Within DFT (r2SCAN), Zr5Ru19P12 (space group P-62m) is found to have a Zr 4d electron count per atom (filled states) of 2.9, a centroid of the occupied Zr 4d PDOS (EF = 0) of -2.49 eV, a Ru 4d electron count per atom (filled states) of 7.3, a centroid of the occupied Ru 4d PDOS (EF = 0) of -2.83 eV, a P 3p electron count per atom (filled states) of 3.4 and a centroid of the occupied P 3p PDOS (EF = 0) of -5.36 eV.
CaLaPd4Al2 (space group P-6m2) was studied in DFT (r2SCAN), where its La 5d electron count per atom (filled states) equals 2.0, its centroid of the occupied La 5d PDOS (EF = 0) equals -2.46 eV, its La 4f electron count per atom (filled states) equals 0.2, its centroid of the occupied La 4f PDOS (EF = 0) equals -2.36 eV, its Pd 4d electron count per atom (filled states) equals 9.4 and its centroid of the occupied Pd 4d PDOS (EF = 0) equals -3.36 eV.
C15 Al₂Tb was studied in DFT (r2SCAN), where its Tb 5d electron count per atom (filled states) equals 2.3, its centroid of the occupied Tb 5d PDOS (EF = 0) equals -1.87 eV, its Al 3p electron count per atom (filled states) equals 2.2 and its centroid of the occupied Al 3p PDOS (EF = 0) equals -3.04 eV.
SnPuNa₂Cl₈ (space group P2/m, No. 10) was studied in r²SCAN+U, where its Cl 3p electron count per atom (filled states) equals 5.5 and its chlorine 3p band centre (filled states only, valence band top at zero) equals -3.12 eV.
Pd₂OF₂ (space group I4₁/amd, No. 141) was studied in DFT (r2SCAN), where its Pd 4d electron count per atom (filled states) equals 8.5, its palladium 4d band centre (filled states only, valence band top at zero) equals -1.60 eV, its O 2p electron count per atom (filled states) equals 4.8, its oxygen 2p band centre (filled states only, valence band top at zero) equals -5.22 eV, its F 2p electron count per atom (filled states) equals 5.6 and its fluorine 2p band centre (filled states only, valence band top at zero) equals -4.52 eV.
Within DFT (r2SCAN), RhPd14Sb (space group Amm2) is found to have a Sb 5p electron count per atom (filled states) of 3.0 and a centroid of the occupied Sb 5p PDOS (EF = 0) of -5.04 eV.
Ni₃CoCa₂Ge₄ (space group P4̄m2, No. 115) was studied in DFT (r2SCAN), where its Ge 4p electron count per atom (filled states) equals 3.3 and its centroid of the occupied Ge 4p PDOS (EF = 0) equals -3.31 eV.
Ir₄YLa₂Ge₃ (space group P4̄m2, No. 115) was studied in DFT (r2SCAN), where its Ir 5d electron count per atom (filled states) equals 8.1, its centroid of the occupied Ir 5d PDOS (EF = 0) equals -2.79 eV, its Ge 4s electron count per atom (filled states) equals 1.4, its centroid of the occupied Ge 4s PDOS (EF = 0) equals -9.38 eV, its Ge 4p electron count per atom (filled states) equals 2.8 and its centroid of the occupied Ge 4p PDOS (EF = 0) equals -3.70 eV.
C₁₄H₁₀CuN₂O₁₁Sr (space group P1̄, No. 2) was studied in r²SCAN+rVV10, where its Cu 3d electron count per atom (filled states) equals 9.2, its copper 3d band centre (filled states only, valence band top at zero) equals -1.82 eV, its C 2p electron count per atom (filled states) equals 2.3, its carbon 2p band centre (filled states only, valence band top at zero) equals -5.34 eV, its O 2p electron count per atom (filled states) equals 4.8 and its oxygen 2p band centre (filled states only, valence band top at zero) equals -3.40 eV.
C15H9Cl2NO3 (space group P-1) was studied in r²SCAN+rVV10, where its N 2p electron count per atom (filled states) equals 1.8, its nitrogen 2p band centre (filled states only, valence band top at zero) equals -8.00 eV, its Cl 3p electron count per atom (filled states) equals 5.0 and its chlorine 3p band centre (filled states only, valence band top at zero) equals -3.18 eV.
Within DFT (r2SCAN), AlIn₂F₉ (space group P321, No. 150) is found to have an In 5s electron count per atom (filled states) of 0.4, an indium 5s band centre (filled states only, valence band top at zero) of -4.56 eV, an In 5p electron count per atom (filled states) of 0.5, an indium 5p band centre (filled states only, valence band top at zero) of -2.53 eV, an Al 3p electron count per atom (filled states) of 0.5 and an aluminum 3p band centre (filled states only, valence band top at zero) of -2.86 eV.
PdRbIO₆ (space group P312, No. 149) was studied in DFT (r2SCAN), where its Rb 4p electron count per atom (filled states) equals 6.0, its rubidium 4p band centre (filled states only, valence band top at zero) equals -8.28 eV, its Pd 4d electron count per atom (filled states) equals 7.9, its palladium 4d band centre (filled states only, valence band top at zero) equals -3.43 eV, its I 5p electron count per atom (filled states) equals 1.5 and its iodine 5p band centre (filled states only, valence band top at zero) equals -6.21 eV.